4H-SiC (P63mc) with a substitutional Bi concentration of 3.0×10²¹/cm³ (6.25% of C lattice sites), neutral dopant in a periodic supercell, hexagonal site with 4 Si neighbors, undoped r2SCAN lattice parameters, 3m site symmetry, without SOC / LAK on r2SCAN geometries (remark: not checked against measurements; another form is close in energy, and other methods may prefer it; the valence band edge is ill-defined) / calculated mean energy of the minority-spin Bi p level in the gap (above the valence band edge) 0.63 eV / calculated bottom of the minority-spin Bi p level in the gap (above the valence band edge) 0.070 eV / calculated top of the minority-spin Bi p level in the gap (above the valence band edge) 1.23 eV / filling of the minority-spin Bi p level in the gap 100 % / share on Bi of the minority-spin Bi p level in the gap 36 %